Calculated properties

## hydroxylated m-ZrO₂(1̄11) at a bridging OH coverage of 4.5 nm⁻², C atom (bonded to H, 2 C and Hf; one of 8 alike) of intact adsorbed Hf(MeCp)2Me(OMe), coverage 0.75 per nm²
HSE06 ΔSCF on r2SCAN+rVV10 geometries results
remark: its lab check passed, but had no case like this
C 1s BE (vs. E_vac of the adsorbate-free surface, one-point calibration to experiment): 289.21 eV

## bare AlN(10-10), I atom (bonded to Si) of intact adsorbed SiH2I2, coverage 1.08 per nm²
r2SCAN ΔSCF on r2SCAN+rVV10 geometries results
remark: its lab check passed, but had no case like this; at best metastable, as a reacted form is lower
I 3d5/2 BE (vs. E_vac of the adsorbate-free surface, one-point calibration to experiment): 625.19 eV

## amorphous indium gallium oxide with an atomic In:Ga ratio of 2:1, O atom (bonded to 3 In and 1 Ga; 2.60 Å from the defect) at an O vacancy holding one H (charge +1; as H on metal; the missing O was bonded to 4 In; nearest metals In at 2.0 Å, In at 2.3 Å, In at 2.4 Å, In at 2.5 Å and In at 3.3 Å)
LAK on r2SCAN geometries results
remark: such values missed their lab check; a learned potential made the glass; includes a lasting rearrangement of the glass
¹⁷O quadrupolar coupling constant C_Q: -2.53 MHz

## cubic yttrium(III) oxide, Ti substitutional on Y (Ti_Y), charge +2, spin 1/2, on the Y site with 6 O at a mean 2.28 Å, about C1 symmetry, nucleus: O with 1 Ti at 1.90 Å and 3 Y at 2.40 to 2.54 Å, 2.83 Å from the atom with the most spin
DD-PBE0 on HSE06 geometries results
¹⁷O A_iso: -7.83 MHz
electron–nuclear dipolar coupling constant T for ¹⁷O (A∥ = A_iso + 2T): -8.27 MHz
¹⁷O quadrupolar coupling constant CQ: -1.61 MHz
atomic spin population (Voronoi partitioning): 0.047 electrons

## amorphous indium gallium oxide with an atomic In:Ga ratio of 1:5, O atom (bonded to 1 In and 2 Ga; to 1 In and 3 Ga without the defect; 2.86 Å from the defect) at an O vacancy (charge 0; the missing O was bonded to 1 In and 2 Ga; nearest metals In at 1.8 Å, Ga at 1.8 Å, Ga at 3.0 Å, Ga at 3.1 Å and Ga at 3.5 Å)
r²SCAN results
remark: not checked against measurements; a learned potential made the glass; with the core hole its sign may differ
O 1s binding energy shift in the initial-state approximation, relative to the O mean in the pristine film: 0.37 eV
initial-state contribution to the O 1s binding energy shift, referenced to the same atom with no defect present: -0.44 eV

## an extra Y atom in organosilicate glass (SiCOH) with CH2 as a quarter of its bridges, charge +3, mean over cells' lowest sites
r²SCAN results
remark: this method missed its lab check; the glass is a bond-switching model
separation of the yttrium atom from its closest neighbor: 2.28 Å

## otherwise H-covered diamond(111), reaction B(CH3)3(g) → B(CH3)2* + CH3* (dissociative adsorption) at two neighbouring top atoms (bare C and bare C), 0.88 nm² cell
ωB97M-V//r2SCAN+rVV10 results
remark: not checked against measurements; a structure isn't fully relaxed; its electronic state is in doubt
adsorption energy before reaction, E(adsorbed) − E(separated): -0.65 eV
E_rxn (product vs. separated reactants): -2.96 eV

## β-gallia (C2/m), Ag substitutional on Ga (Ag_Ga), charge -2, on the Ga site with 6 O at 1.94 to 2.07 Å, atom: O with 2 Ga at 1.78 Å and 1 Ag at 2.21 Å, 2.2 Å from the defect
PBEsol ΔSCF on r2SCAN geometries results
remark: such values missed their lab check
O 1s core-level shift relative to the same site in the perfect crystal: -1.53 eV
O 1s BE shift referenced to the mean over O sites in the pristine host: -1.42 eV

## InN (P63mc) with S on 6.25% of the N sites (2.0×10²¹ cm⁻³), periodic array of neutral dopants, at the undoped r2SCAN lattice, no spin-orbit coupling
r²SCAN results
remark: not checked against measurements
free-electron count per dopant: 1

## the reaction N2H4* → NH2NH* + H* on Ru(10-15) precovered with 1.8 PhEt per nm², 1.69 nm² cell, PhEt: ethylbenzene
rev-vdW-DF2 results
remark: not checked against measurements
surface reaction energy ΔE, each adsorbate in its own cell: -0.80 eV

## a 6-atom Nb cluster on bare cubic TaN(100), distorted, lowest form found, unreacted with the surface
RPBE results
remark: the same calculation in r2SCAN+rVV10 missed its lab check; rests on an intact structure that is metastable against reacting with the surface; a soft, vacancy-free slab, unlike the real crystal
−E_form per atom of the adsorbed cluster, relative to isolated adatoms (positive = stable): 1.63 eV
single-atom removal energy, referenced to an isolated adatom on the surface: 2.48 eV
excess energy per atom relative to the bulk metal: 1.02 eV
per-atom atomization energy of the supported cluster, to free atoms and the bare surface: 5.37 eV
energy cost of dividing into two surface-bound clusters with 4 and 2 atoms: 2.09 eV
energy cost of dividing into two surface-bound clusters with 3 and 3 atoms: 3.21 eV

## 3C-carborundum, Si on the C site (Si_C), net spin 1 μB at charge +1 and 0 μB at charge 0
HSE results
remark: such values missed their lab check
emission bandwidth at 0 K for electron capture by a center of charge +1: 0.42 eV

## extra carbon atom in an interstitial position near the SiO₂/SiC(11̄00) boundary (4H polytype), 0.6 Å into the amorphous SiO2 from interface 2, bonded to 1 C + 1 O at charge +2, bonded to 1 C + 2 Si at charge -2
HISS results
remark: one site in one model; shallow levels aren't counted
equilibrium defect charge at EF − EV = 0, referenced to the 4H-SiC valence band: 2 e
stable charge state at the CBM of 4H-SiC: -1 e

## hexagonal gallium mononitride, Li substitutional on Ga neighboring an interstitial Be atom (Li_Ga–Beᵢ), charge +1, spin 1/2, about Cs symmetry, nucleus: N with 1 Li at 1.93 Å and 3 Ga at 1.95 to 2.03 Å, with the most spin
r2SCAN on HSE06 geometries results
¹⁴N quadrupole coupling constant e²qQ/h: 3.24 MHz
atomic spin population (Voronoi partitioning): 0.632 electrons

## gas-phase dissociation ScCl2(NHtBu)⁻ → ScCl(NHtBu) + Cl⁻
ωB97M-V//ωB97X-D3(BJ) results
remark: not checked against measurements
ΔE of dissociation at 0 K: 2.92 eV

## F-terminated Ge(110) (one F per surface Ge atom), etch step (*Ge)GeF3 + H2O(g) → *GeH + GeF3(OH)(g) (H2O breaking the last Ge-Ge back bond; once the site has reacted with 2 F2), 1.36 nm² cell
HSE06-D3(BJ)//r2SCAN+rVV10 with a ωB97M-V cluster correction results
remark: r2SCAN+rVV10 missed its lab check on barriers; a higher saddle may lie on the way; may include the relief of strain in an etched pit; other bonds change too; the saddle covers only a later part of the step; the saddle covers only part of the step
reverse activation energy relative to the adsorbed products: 1.07 eV